Calculated properties

MgFeB4 [#191], lithium on the magnesium site, 1/4 substitution; PBE; substitution energy E_sub -0.14 eV
ScInGaN3 [#156], silicon on the gallium site, 1/4 substitution; SevenNet-0 (machine-learned potential); substitution energy E_sub -0.28 eV
MoAsBr, sulfur on the bromine site in a sheet, 1/12 substitution; LDA (remark: doubtful: it includes the strain energy of another functional's geometry); substitution energy E_sub -0.73 eV
Ca5Si3 [Fmmm], Ni substituting for Si (8-fold site), 1 in 12; PBEsol; substitution energy E_sub 1.92 eV
TaW2ReSe8 [#25], vanadium on the tungsten site (site 1 of 2), 1/4 substitution; SevenNet-l3i5 (machine-learned potential) (remark: doubtful: it includes the strain energy of another functional's geometry); substitution energy E_sub -0.53 eV
B33 ZrNi [#63], hafnium on the zirconium site, 1/12 substitution; optB88-vdW (remark: doubtful: it includes the strain energy of another functional's geometry); substitution energy E_sub -0.23 eV
In2AlP2Sb [#156], selenium on the phosphorus site (next to 1 Al and 3 In), 1/8 substitution; PBEsol; substitution energy E_sub 0.19 eV
VWN2 [#44], nickel on the vanadium site, 1/8 substitution; r²SCAN; substitution energy E_sub 2.55 eV
willemite-II silicon nitride, carbon on the nitrogen site, 1/16 substitution; PBE; substitution energy E_sub 2.86 eV
B1 tin carbide, lithium on the tin site, 1/16 substitution; PBE; substitution energy E_sub -0.22 eV
zirconium dioxide [#68], bismuth on the zirconium site, +2% biaxial strain in the (110) plane, 1/8 doping; LDA (remark: doubtful: it includes the strain energy of another functional's geometry); substitution energy E_sub 8.42 eV
Ti4GaAlC2 [#187], nitrogen on the carbon site, 1/8 substitution; MACE-MPA-0 (machine-learned potential); substitution energy E_sub -1.81 eV
CaCl2 [R-3m], Se substituting for Cl, 1 in 32; LDA (remark: doubtful: it includes the strain energy of another functional's geometry); substitution energy E_sub 3.72 eV
LiAc4HgGe2 [#166], aluminum on the mercury site, 1/4 substitution; PBEsol; substitution energy E_sub 0.61 eV
WMoSSe3 [#156], iodine on the selenium site (site 2 of 3), 1/12 substitution; optB88-vdW (remark: doubtful: it includes the strain energy of another functional's geometry); substitution energy E_sub 1.96 eV
wurtzite gallium(III) arsenide, lead on the gallium site, 1/24 substitution; r²SCAN (remark: doubtful: it includes the strain energy of another functional's geometry); substitution energy E_sub 1.93 eV
MoRh [#166], nickel on the rhodium site, -1% (0001) biaxial strain ({111} of the parent cubic lattice), 1 out of 16 replaced; PET-OMat-S (machine-learned potential); substitution energy E_sub 0.36 eV
In3GaSe2S2 [#156], lead on the gallium site, -3% biaxial strain in the (0001) plane, 1/4 doping; PBEsol+D3(BJ) (remark: doubtful: it includes the strain energy of another functional's geometry); substitution energy E_sub 1.46 eV
PbGe [#156], bismuth on the lead site (site 1 of 3), 1/12 substitution; optB88-vdW (remark: doubtful: it includes the strain energy of another functional's geometry); substitution energy E_sub 0.36 eV
tetragonal tungsten disilicide, gallium on the silicon site, 1/18 substitution; PET-OMat-S (machine-learned potential); substitution energy E_sub 0.66 eV
GeSi2O6 [#5], gallium on the germanium site, 1/4 substitution; r²SCAN (remark: doubtful: it includes the strain energy of another functional's geometry); substitution energy E_sub 2.24 eV
ZrSSe [#187], antimony on the selenium site, 1/8 substitution; LDA (remark: doubtful: it includes the strain energy of another functional's geometry); substitution energy E_sub 1.83 eV
Ta4As3P [C2], Si substituting for As (site 2 of 2), 1 in 12; r²SCAN (remark: doubtful); substitution energy E_sub 0.92 eV
khatyrkite (Al2Cu), lithium on the copper site, 1/8 substitution; AM05 (remark: doubtful: it includes the strain energy of another functional's geometry); substitution energy E_sub 0.72 eV
ZrBeSi [#194], germanium on the silicon site, 1/8 substitution; LDA (remark: doubtful: it includes the strain energy of another functional's geometry); substitution energy E_sub 0.22 eV
Mo3Si [Fm-3m], Al substituting for Si, 1 in 8; PET-MAD-S 1.6 (machine-learned potential); substitution energy E_sub -0.20 eV
W2SSe3 [#156], phosphorus on the sulfur site, 1/4 substitution; optB88-vdW (remark: doubtful: it includes the strain energy of another functional's geometry); substitution energy E_sub 1.69 eV
HfSnS4 [#156], scandium on the hafnium site, 1/4 substitution; r2SCAN+D3(BJ); substitution energy E_sub 0.86 eV
Pt3S2Se4 [#12], antimony on the sulfur site, 1/6 substitution; rev-vdW-DF2 (remark: doubtful: it includes the strain energy of another functional's geometry); substitution energy E_sub 0.58 eV
Zn2SiO4 [I-42d], Ga substituting for Zn, 1 in 8; SevenNet-0 (machine-learned potential); substitution energy E_sub 0.42 eV
WMo3C4 [#44], tantalum on the tungsten site, 1/4 substitution; PBEsol; substitution energy E_sub -0.12 eV
TaWS2Se2 [P-6m2], Nb substituting for Ta, 1 in 4; PET-OMAD-S (machine-learned potential) (remark: doubtful: it includes the strain energy of another functional's geometry); substitution energy E_sub -0.16 eV